Simulation summary

[Fe(NH2OH)(OH)(H2O)4]+ (solvent: water), octahedral, quintet, ligand bound by 1 amine N, protonated at O on N; ligand, in any protonation state: hydroxylamine; ωB97M-V/SMD//B3LYP-D4 with no outer waters; Fe-N(amine) bond order (Wiberg) 0.17; Fe–OH Wiberg bond index 0.32; min. Fe–O(aqua) Wiberg bond order (WBO) 0.13; maximum Fe–OH₂ Wiberg bond index 0.14